Simulation summary

LuScS2Br2, sheet / HSE06 / theoretical widest gap in the density of states around EF 3.383 eV / theoretical electronic gap between occupied and empty levels 3.383 eV